Computed values

## Pd4 S4 Se3 Te1 in P1
LDA results
remark: doubtful: it includes the strain energy of another functional's geometry
formation energy per atom: -0.30 eV/atom

## CaAl2Si2 in P-3m1, (11-20) surface, 8.3 Å film
LDA results
remark: doubtful: it includes the strain energy of another functional's geometry
surface energy per unit area: 1.04 J/m²